First-principles data

Compound & System & Functional & Remark & Result \\
\hline
In-substituted 3C-SiC (F-43m, 0.926% of the Si sublattice, dopant concentration 4.5×10²⁰ cm⁻³) & periodic array of neutral dopants, at the undoped r2SCAN lattice, no spin-orbit coupling & TASK on r²SCAN geometries & not checked against measurements; its carriers are neither clearly free nor bound & ΔE$_{C}$ on doping (host-core aligned) 0.036 eV; Bloch character retained by the conduction band edge 99 %; In share of the CB edge 0.9 %; minority-spin CBM minus majority-spin CBM 0.000 eV \\
Ni-doped polar orthorhombic ZrO$_{2}$ (Pca2₁) with Ni on 3.12% of cation sites and charge-compensating vacancies on 1.56% of O sites & stress-free, one quasi-random Zr31NiO63 cell, uniform polarization reversal with oxygen crossing the cation planes, through Pbcm & DFT-PBEsol & not checked against measurements & transition-state energy for polarization switching, relative to the initial polar state 134.7 meV per formula unit; energy offset of the reversed-polarization state from the starting state, without dopant migration 0.0 meV per formula unit; spontaneous polarization P$_{s}$ (half the switched charge along c) 66.1 μC/cm2 \\
amorphous InGaZnO$_{4}$ (a-InGaZnO$_{4}$) & O atom (bonded to 3 Ga; 3.03 Å from the defect) at interstitial H (charge -1; as H on metal; nearest metals Ga at 1.6 Å, Zn at 1.7 Å, In at 2.9 Å, Zn at 3.0 Å and Zn at 3.5 Å) & HSE06 on r²SCAN geometries & such values missed their lab check; a learned potential made the glass; usually not the lowest form at this charge; includes a lasting rearrangement of the glass & ¹⁷O NMR quadrupolar coupling parameter C_Q 5.04 MHz \\
CH$_{3}$C(CH$_{2}$)CH$_{3}$(ads) → CH$_{3}$CCH$_{3}$(ads) + CH$_{2}$(ads) on Si-terminated t-WSi$_{2}$(112) & - & r²SCAN+rVV10//rev-vdW-DF2 & the same calculation in rev-vdW-DF2 missed its lab check & activation energy from the adsorbed reactant 1.69 eV; transition-state level on the energy profile, with the gas-phase reactant as zero 0.26 eV \\
clean (110) surface of RuAl & C atom (bonded to H, 2 C and Ru; one of 8 alike) of intact adsorbed RuCp2, coverage 1.00 per nm² & PBEsol ΔSCF on r²SCAN+rVV10 geometries & its lab check passed, but had no case like this; at best metastable, as a reacted form is lower; the hole is probably overscreened in this small cell; a charge-transfer final state, so the main line may lie higher & E$_{B}$(C 1s) (E$_{F}$ = 0, calibrated to one experimental line) 285.33 eV \\
GaP & substitutional As on the Ga site ($\mathrm{As_{Ga}}$), charge +2, no free-carrier scattering & PBEsol (partly with r²SCAN force constants) + T-matrix and Boltzmann transport & the same calculation in r2SCAN missed its lab check on dopants that give free carriers; the defect's scattering is probably a little low & defect density required to reduce the lattice thermal conductivity by 10% at room temperature 3e+19 cm⁻³; defect density required to reduce the lattice thermal conductivity by 50% at room temperature 5e+20 cm⁻³ \\
amorphous indium gallium zinc oxide (In:Ga:Zn = 5:1:6 in atomic ratio) with interstitial hydrogen & charge -1, with H bonded to In at 1.87 Å, In at 2.08 Å, and 2.58 Å from the nearest O & DFT-r2SCAN & a learned potential made the glass; this method's wavenumbers just missed their lab check & wavenumber of the stiffest harmonic H mode 1429 cm-1; H Bader charge -0.47 e \\
uncovered amorphous HfO$_{2}$ surface & etch step *OH + *OH → *O + H2O(g) (H2O forming from OH and a neighbouring OH; once the site has reacted with 2 HF), 1.19 nm² cell & HSE06-D3(BJ)//r²SCAN+rVV10 & not checked against measurements; one patch of a glass that a learned potential made; other bonds change too; the initial surface may have a lower form & reaction energy to separated products at the most favorable site found 1.03 eV \\